Simulation summary

optB88-vdW run on ScZr3Cu4 (110) surface (P4/mmm), 9.1 Å thick layer (remark: doubtful: it includes the strain energy of another functional's geometry) finished: E_surf = 1.62 J m⁻²
r²SCAN run on Ca2RuH6 (Fm-3m), (111) surface, 8.2 Å film finished: E_surf = 0.60 J m⁻²
r²SCAN run on TeSO4 (010) surface (Ima2), 12.3 Å thick layer finished: E_surf = 0.46 J m⁻²
r²SCAN run on CaCu2As2 (100) surface (P4/nmm), 6.2 Å thick layer finished: E_surf = 0.79 J m⁻²
optPBE-vdW run on beta-lead(IV) oxide (001) surface, 8.5 Å thick layer (remark: doubtful: it includes the strain energy of another functional's geometry) finished: E_surf = 1.25 J m⁻²
N12-SX run on NaBeP (100) surface (P4/nmm), 5.6 Å thick layer (remark: doubtful: it includes the strain energy of another functional's geometry) finished: E_surf = 0.75 J m⁻²
r²SCAN run on rutile WO2 (P42/mnm), (101) surface, 7.1 Å film finished: E_surf = 1.68 J m⁻²
GGA-PBEsol run on RaAg2SnSe4 (010) surface (I222), 11.3 Å thick layer finished: E_surf = 0.25 J m⁻²
BLYP run on ZrMoSi (Pnma), (100) surface, 10.4 Å film (remark: doubtful: it includes the strain energy of another functional's geometry) finished: E_surf = 2.36 J m⁻²
HSE run on antifluorite dicalcium stannide (110) surface, 10.6 Å thick layer (remark: doubtful: it includes the strain energy of another functional's geometry) finished: E_surf = 0.64 J m⁻²
GGA-PBEsol run on LaSc2Al3 (P4/mmm), (110) surface, 7.3 Å film finished: E_surf = 1.30 J m⁻²
HSE run on Sc2InSe (11-20) surface (R-3m), 7.3 Å thick layer (remark: doubtful: it includes the strain energy of another functional's geometry) finished: E_surf = 1.03 J m⁻²
r²SCAN run on Hg3Zn2Te5 (11-20) surface (R3m), 4.5 Å thick layer finished: E_surf = 0.15 J m⁻²
r²SCAN run on beta-strontium cyanamide (10-10) surface (R-3m), 3.4 Å thick layer finished: E_surf = 0.77 J m⁻²
HSEsol run on TiV5 (C2/m), (110) surface, 7.3 Å film (remark: doubtful: it includes the strain energy of another functional's geometry) finished: E_surf = 2.58 J m⁻²
HSE12s run on CdHg4SSe4 (Imm2), (010) surface, 4.3 Å film (remark: doubtful: it includes the strain energy of another functional's geometry) finished: E_surf = 0.16 J m⁻²